First-principles data

1. Ti5Nb3C2N6 [Pm, no. 6], neutral vacancy on the C sublattice (V_C) (next to 4 Nb and 2 Ti), 32-atom cell, from the pure elements: r²SCAN+SOC (remark: doubtful: it includes the strain energy of another functional's geometry) defect formation energy 0.8 eV
2. Pb3Sn2S2Te3 [Cm, no. 8]: r²SCAN (remark: doubtful: the gap is so narrow that the bands may be inverted) hole mass (harmonic mean over directions) 0.079 m_e
3. CaYO4 [Cm, no. 8]: SOGGA density of states within about 0.2 eV of the Fermi level 0.860 states/eV per atom
4. CaZnO2 [Pnma, no. 62]: LDA (remark: doubtful) hole mass (harmonic mean over directions) 1.345 m_e
5. Hf2GaC [P63/mmc], In substituting for Ga, 1 in 8: r²SCAN+SOC density of states within about 0.4 eV of the Fermi level 0.282 states/eV per atom
6. YInIr2O7 [Imma, no. 74]: SevenNet-l3i5 (machine-learned potential) transverse speed of sound in a polycrystal 2.987 km/s, elastic Debye temperature 434.6 K
7. Fe2PtNi [R-3m, no. 166]: HSE12s net moment 2.0 μB per atom
8. Te2Se [R3m, no. 160]: r²SCAN+D3(BJ) calculated smallest direct gap 0.825 eV
9. SrPb3Ti4O12 [Amm2, no. 38], substitutional Al on the Pb site (Al_Pb) (site 1 of 3), 1 in 6: r²SCAN (remark: doubtful: the moment doesn't fit the electron count, so bands are partly filled on this k-mesh) net spin moment of the cell 0.778 μB, largest spin moment on one atom 0.148 μB
10. ordered Sb2S0.5Te2.5 [Cm, no. 8], 2D sheet, 2 layers: HSE06+D3 calculated band gap 0.6 eV
11. CrGaF4 [C2/c], Pb substituting for Ga, 1 in 6: r²SCAN (remark: doubtful) calculated widest gap near the Fermi level 1.239 eV, calculated gap between filled and empty levels 0.000 eV
12. Co2CuAl2 [I4/mmm, no. 139], (110)-oriented surface, 4.0 Å film: vdW-DF2 (remark: doubtful: it includes the strain energy of another functional's geometry) surface energy 1.2 J/m²
13. Ba4In2O [P2_1/m, no. 11], neutral N interstitial defect (N_i), 28-atom cell: HISS density of states within about 0.4 eV of the Fermi level 0.522 states/eV per atom
14. wakefieldite (yttrium orthovanadate), substitutional Lu on the Y site (Lu_Y), 1 in 6: HSE06 substitution energy 0.4 eV
15. SrZnGa2Sn [Imm2, no. 44]: HSE06 density of states within about 0.4 eV of the Fermi level 0.188 states/eV per atom
16. RuRhCoAl [P3m1, no. 156], (11-20)-oriented surface, 6.8 Å film: r²SCAN+rVV10 work function 4.5 eV
17. ordered CdS0.4Te0.6 [Imm2, no. 44]: HSE06 volume 31 Å³ per atom
18. SrZnGa [Imm2, no. 44]: r²SCAN+SOC density of states within about 0.4 eV of the Fermi level 0.401 states/eV per atom
19. MnRuCoSi [F-43m, no. 216], (110)-oriented surface, 6.1 Å film: PBEsol surface energy 2.4 J/m²
20. Ga6Al2N5P3 [Pm, no. 6], neutral vacancy on the Ga sublattice (V_Ga) (site 6 of 6), 32-atom cell, from the pure elements: r²SCAN+rVV10 (remark: doubtful) defect formation energy 3.3 eV
21. Ca2Ni3O8 [C2/m], (110) surface, 15.0 Å film: HSE06 surface energy 1.1 J/m²
22. Ti2Co3Al [P4/mmm], neutral Al-on-Ti antisite, 24-atom cell, from the pure elements: PBEsol defect formation energy -0.6 eV
23. Bi3Sb3Se2Te7 [Cm], As substituting for Se (next to 1 Bi and 2 Sb), 1 in 6: HSE06+D3(BJ) calculated widest gap near the Fermi level 0.380 eV, calculated gap between filled and empty levels 0.000 eV
24. Hf4C3 [R-3m, no. 166], (10-11)-oriented surface, 8.5 Å film: MACE-MPA-0 (machine-learned potential) surface energy 2.9 J/m²
25. strontium thioaluminate (SrAl2S4) [I422, no. 97]: HSE06 mean electron mass 0.54 electron masses
26. Y3Pt2Ni [P4/mmm, no. 123], (110)-oriented surface, 12.1 Å film: r²SCAN surface energy 1.1 J/m²
27. TaW2Mo [F-43m, no. 216], (110)-oriented surface, 4.5 Å film: r²SCAN (remark: doubtful) density of states within about 0.2 eV of the Fermi level 0.785 states/eV per atom
28. FeBi2SnO6 [P2_1/c, no. 14]: r²SCAN calculated band gap 0.7 eV
29. Ba4Ru3O10 [Cmce], In substituting for Ru (site 1 of 2), 1 in 6: HSE06 (remark: doubtful: it includes the strain energy of another functional's geometry) substitution energy -0.6 eV
30. Pt9InSn2 [P4/mmm, no. 123], substitutional Al on the Pt site (Al_Pt) (site 3 of 4), 1 in 36: r²SCAN lattice constant a 4.035 Å, lattice constant c 11.98 Å, mean distance from the doped site to its 12 nearest neighbours 2.802 Å, change in volume per atom 0.086 %
31. Ti2VMo2 [R-3m, no. 166], (0001)-oriented surface, 13.5 Å film: r²SCAN surface energy 2.5 J/m²
32. Mg5Si3 [Fmmm, no. 69], substitutional Ge on the Si site (Ge_Si) (5-fold site), 1 in 12: HSE06 substitution energy -0.2 eV